- gas-phase dissociative electron attachment e⁻ + BH(iPr)2 → BH(iPr) + iPr⁻: B2GP-PLYP-D3(BJ)//ωB97X-D3(BJ) (remark: not checked against measurements) thermochemical threshold at 0 K 4.40 eV
- gaseous AlFI, name: fluoroiodoaluminium: binary-encounter-Bethe (BEB) theory on G0W0 levels//ωB97X-D3(BJ) (remark: not checked against measurements) total EI cross section (70 eV) 9.33 Å², total EI cross section (100 eV) 8.73 Å², total EI cross section (200 eV) 6.61 Å², total EI cross section (500 eV) 3.78 Å², total EI cross section (1000 eV) 2.27 Å²
- a-SiO2 surface, OH coverage 4.1 nm⁻², reaction O-H* + O-SiF3* → (O)2SiF2* + HF (later ligand exchange; following O-H* + SiF4 → O-SiF3* + HF; the grafted Si is bonded to one O of the surface), A = 1.45 nm² per surface cell: rev-vdW-DF2//r²SCAN+rVV10 (remark: r2SCAN+rVV10 missed its lab check on barriers; a higher saddle may lie on the way; one patch of a glass that a learned potential made) forward reaction barrier, Ea,fwd 0.87 eV, ΔE‡_rev (adsorbed products) 0.46 eV
- the gas-phase protolysis MoO2Cl2 + HBr → MoO2BrCl + HCl: transition-state theory with Eckart tunneling on r²SCAN-D4//ωB97X-D3(BJ) (remark: the same calculation in ωB97M-V missed its lab check on rates) common logarithm of the high-pressure limiting rate coefficient in cm³ molecule⁻¹ s⁻¹ at 100 °C -19.2, common logarithm of the high-pressure limiting rate coefficient in cm³ molecule⁻¹ s⁻¹ at 200 °C -18.0, common logarithm of the high-pressure limiting rate coefficient in cm³ molecule⁻¹ s⁻¹ at 300 °C -17.2, common logarithm of the high-pressure limiting rate coefficient in cm³ molecule⁻¹ s⁻¹ at 400 °C -16.5
- layer of atomic H on the Si-terminated MnP-type RhSi(011) surface, cell axes b < a < c, 10.1 H per square nanometre: rev-vdW-DF2 (remark: this method missed its lab check on pure metals) mean adsorption energy per H atom relative to gaseous ½ H2, negative if exothermic -0.33 eV
- added Au atom in a-Ni50Ta50, initial guess: largest voids, structure relaxed, mean across sites: PBEsol on r²SCAN geometries (remark: not checked against measurements; a learned potential made the glass) solution energy relative to bulk Au 0.39 eV
- monoclinic (P21/c) Hf0.5Zr0.5O2 with Ba on 6.25% of the cation sites and Nb on 12.5% of the cation sites, stress-free, one quasi-random Hf13Zr13Nb4Ba2O64 cell: DFT-PBEsol ⟨ε^S⟩, static relative permittivity 23.0, lowest principal low-frequency permittivity at constant strain, electronic plus ionic 18.1, middle eigenvalue of the static dielectric tensor at fixed strain 25.1, largest principal static εr at constant strain 25.8
- β-Ga2O3, complex of an O vacancy defect and S incorporated on the O sublattice, 3-fold Ga-coordinated O site (mean distance 1.91 Å) and 3-fold Ga-coordinated O site (mean distance 1.91 Å), total magnetic moment 0 μB for q = +2 and 1 μB for q = +1, metastable configuration for q = +2: DD-r²SCAN (remark: one charge is never the lowest (negative U); one vibration describes it poorly; the host also self-traps holes; such barriers missed their lab check, and real ones can be far lower) classical hole capture barrier at charge +1 from the configuration coordinate diagram 1.67 eV
- tetragonal (P42/nmc) Hf0.5Zr0.5O2 doped with La on 6.25% of the cation sites, with compensating vacancies on 1.56% and uncompensated vacancies on 1.56% of the O sites, zero pressure, one Hf15Zr15La2O62 SQS: r²SCAN+rVV10 (remark: this method missed its lab check; the tetragonal cell is distorted, and is tetragonal only on average) ΔE relative to the polar Pca2_1 phase 12.3 meV per formula unit
- atomic N on the Si/Ti-terminated C54-TiSi2(131) surface, axes a < b < c, the most weakly bound atom of an adsorbed layer of 5.4 N atoms/nm² (4 per cell), with the others left on the surface, most stable site: rev-vdW-DF2 greatest distance moved by a host atom under the combined influence of the cell's N atoms 0.38 Å, total strain energy of the substrate in the simulation cell, arising from all its N atoms 1.11 eV
- amorphous multicomponent oxide with In, Ga and Zn cations in a mole ratio of 4:1:1, In atom (bonded to 4 O; to 6 O without the defect; 2.62 Å from the defect) at an O vacancy holding one H (charge +1; as H on metal; the missing O was bonded to 4 In; nearest metals In at 2.1 Å, In at 2.3 Å, In at 2.5 Å, In at 2.6 Å and Ga at 3.3 Å): DFT-r2SCAN (remark: such values missed their lab check, which had only other elements; a learned potential made the glass) indium-115 quadrupolar coupling C_Q -248 MHz, quadrupolar asymmetry 0.47
- SiCl2I adsorbed on Ni/Si-terminated NiSi(010) (axes b < a < c): rev-vdW-DF2 shortest silicon-silicon bond from adsorbate to surface 2.34 Å, shortest adsorbate-to-substrate I–Ni bond distance 2.68 Å, longest chlorine-silicon bond length in the adsorbate 2.08 Å, adsorbate Si–I bond length 2.55 Å
- HF2⁻-mediated Hf–O bond scission in the HfO2 model cluster Hf(OH)3-OHf(OH)3 in water, 2 additional explicit H₂O, etchant at 1 mol L⁻¹, path starting with binding of the new group at the metal center: LC-ωPBE-D3(BJ)/SMD//B3LYP-D4 (remark: this method missed its lab check; includes the metal's uptake of water; the metal may hold too few waters; forms with a further bridge, which can be much lower, were left out) G(TS3, Hf-F forming) − G(separated reactants) at 25 °C -98.5 kJ mol⁻¹
- a single Pd adatom on TiN(111), with a full layer of O in the places of the next N: RPBE (remark: the same calculation in r2SCAN+rVV10 missed its lab check on barriers; an idealized termination) activation energy for adatom hopping along the easiest direction 0.106 eV
- amorphous gallium zinc oxide with an atomic Ga:Zn ratio of 2:1, O atom (neighbours Ga at 1.79 Å (which has 4 O), Ga at 1.88 Å (4 O), Zn at 1.94 Å (4 O)), melt-quench model no. 8, without defects: DFT-r2SCAN (remark: not checked against measurements; a learned potential made the glass) initial-state O 1s core-level shift (CLS) from the mean O binding energy in the defect-free film -0.11 eV
- pristine cobalt (0001) substrate, surface Co atom (bonded to H and 9 Co; level with the adsorbate-free surface's top heavy atom; one of 4 alike) beside the adsorbed product of the step SiH3* → SiH2* + H* (earlier: SiH4 dissociates at its bond to H), at a coverage of 1.19/nm²: PBEsol ΔSCF on r²SCAN+rVV10 geometries (remark: its lab check passed, but had no case like this; the product may have lower forms; about the mean of a spin-split line) Co 2p3/2 chemical shift referenced to the substrate's own Co 2p3/2 line -0.16 eV
- wurtzite AlN (space group P6_3mc), complex of Zn incorporated on the Al sublattice and Y incorporated on the Al sublattice, global-minimum configuration found for each charge state: DFT-HSE06 (remark: its two charges lie on unlike sites or axes; not checked against measurements) ε(0/+) − Ev 0.19 eV, dε(+1/0)/dP, referenced to the VBM -4 meV/GPa, ∂(E_CBM − ε(+1/0))/∂P 48 meV/GPa
- amorphous multicomponent oxide with In, Ga and Zn cations in a mole ratio of 1:2:1, O atom (bonded to 2 In and 1 Ga; 3.12 Å from the defect) at an O vacancy holding one H (charge -1; as H on metal; the missing O was bonded to 2 In and 1 Ga; nearest metals Zn at 1.6 Å, Ga at 1.7 Å, In at 2.3 Å, In at 2.5 Å and In at 3.7 Å): HSE06 on r²SCAN geometries (remark: such values missed their lab check; a learned potential made the glass; metals trap two of the electrons, and in HSE06 such forms are almost never as stable as charge +1) C_Q(¹⁷O) 5.38 MHz
- amorphous In-Ga-Zn oxide (In:Ga:Zn = 5:1:6), O atom (bonded to 2 Ga and 1 Zn; to 2 In and 2 Ga without the defect; 1.59 Å from the defect) at interstitial H (charge -1; as a hydroxyl; nearest metals In at 2.6 Å, In at 2.6 Å, In at 2.6 Å, Ga at 2.7 Å and Zn at 2.9 Å): HSE06 on r²SCAN geometries (remark: such values missed their lab check; a learned potential made the glass; it may ionize in a larger cell; metals trap two of the electrons, and in HSE06 such forms are almost never as stable as charge +1; includes a lasting rearrangement of the glass) C_Q(¹⁷O) -3.44 MHz
- Al3Sc (space group Pm-3m), freestanding 0.94 nm (111) film, 4-monolayer film, J ∥ [10-1], 300 K: DFT-r2SCAN (remark: not checked against measurements) ballistic electrical conductance per unit width with a rigid +0.2 eV shift of the Fermi level 5.43 G₀/nm
- TaC (space group Fm-3m), vacancy-mediated migration of Sb, occupying the Ta lattice site, associated with a missing Ta atom: PBEsol on r²SCAN geometries (remark: the same calculation in r2SCAN missed its lab check) diffusion activation energy at constant vacancy concentration 5.30 eV
- Al(CH3)2Cl* dissociation to Al(CH3)2* and Cl* on the Al/Co-terminated CoAl(110) surface at a preadsorbed CO coverage of 6.6 nm⁻², in-plane cell area 0.91 nm²: harmonic transition-state theory on rev-vdW-DF2 (remark: this method missed its lab check on clean surfaces' barriers; any barrier to entering the layer is left out; may be too fast, as any rise to the separated fragments isn't counted) log10(reaction probability per collision from the gas) at 300 °C, site blocking by the layer ignored -2.6
- reaction Rh(C2H4)2(acac)* → Rh(CH3C(O)CHC(CH2)O)(C2H4)2* + H* on Rh(211) precovered with 7.9 O per nm², 1.78 nm² cell, acac: acetylacetonate: r²SCAN+rVV10//rev-vdW-DF2 (remark: the same calculation in rev-vdW-DF2 missed its lab check on clean surfaces' barriers; the surface itself rearranges; the slab's lower magnetic state isn't used; it binds differently on the clean surface) change in apparent activation energy relative to the clean surface, both measured from the gas phase 2.49 eV
- single Mn adatom on F-terminated Si(111) (one F per surface Si atom): transition-state theory on r²SCAN+rVV10 (remark: this method missed its lab check on barriers; functionals disagree on its spin; an idealized termination; only a scale, as the barrier is under 3 kT) jump rate per path along the easiest diffusion direction at 400 °C 1.1e+11 s⁻¹